| crystal | symmetry | system | method | remark | result |
|---|---|---|---|---|---|
| MgLaNi2As2 | C2/m | - | r2SCAN | - | lattice constant a 7.149 Å; lattice constant b 4.127 Å; lattice constant c 7.044 Å |
| monoclinic In₃TeF₇ | Cm | - | GW (G₀W₀@r²SCAN) | - | theoretical band gap 4.60 eV |
| orthorhombic Si₂CGe | Pmc2₁ | neutral Si-site vacancy (VSi) (site 2 of 4), 32 atoms per supercell | GAM | - | density of states within about 0.4 eV of the Fermi level 0.151 states/eV per atom |
| monoclinic Co₃Si₃Ge | Cm | - | RPA@r²SCAN | - | formation energy -0.14 eV/atom |
| orthorhombic Zn₁₄AgHf | Amm2 | neutral Zn-site vacancy (VZn) (next to 2 Ag, 2 Hf and 7 Zn), 32-atom supercell, referenced to the pure elements | PBEsol | - | formation energy 0.86 eV |
| monoclinic MnB₃ | C2/m | - | MACE-MPA-0 (machine-learned potential) | - | volume 7.2 Å³/atom |
| tetragonal AlGa₃P₂As₂ | P4̄m2 | Ge-for-As substitution (GeAs), 1/8 substitution | r²SCAN+D3(BJ)-ATM | doubtful | net spin moment of the cell 0.282 μB; largest spin moment on one atom 0.059 μB |
| orthorhombic Hg₄CdSSe₄(0 1 0) surface | Imm2 | 8.6 Å thick layer | HSE06 | - | theoretical band gap 1.40 eV |
| orthorhombic CrMo₂W₂C₅ | Amm2 | B-for-C substitution (BC) (site 4 of 5), 1/25 substitution | r2SCAN | - | substitution energy 0.88 eV |
| cubic GaCuAuSc(1 1 0) surface | F4̄3m | 6.7 Å thick layer | EV93 | - | density of states within about 0.2 eV of the Fermi level 0.509 states/eV per atom |
| trigonal MnBaP₂S₈(101̄0) surface | P3̄ | 10.0 Å thick layer | LDA | - | electron affinity 5.56 eV |
| tetragonal Ga₂In₃N₅ | I4̄m2 | Ge-for-Ga substitution (GeGa), 1/10 substitution | mBEEF | doubtful: it includes the strain energy of another functional's geometry | substitution energy 0.99 eV |
| tetragonal Pd₂Pt₉Ru | P4/mmm | Al-for-Pt substitution (AlPt) (site 1 of 4), 1/18 substitution | PET-MAD-S 1.6 (machine-learned potential) | - | substitution energy -2.65 eV |
| tetragonal AlGa₄Rh | I4/mcm | Fe-for-Al substitution (FeAl), 12.5% Fe substitution | PBEsol | - | density of states within about 0.4 eV of the Fermi level 0.377 states/eV per atom; spin polarisation near the Fermi level -3.58 %; net spin moment of the cell 1.72 μB; largest spin moment on one atom 2.117 μB |
| trigonal IrHf₆Sb₂ | P31m | Pb-for-Sb substitution (PbSb), 1/6 substitution | r2SCAN | - | substitution energy 1.34 eV |
| orthorhombic Sn₄Au₃Sr₂Ge | C222 | - | HISS | - | density of states within about 0.4 eV of the Fermi level 0.272 states/eV per atom |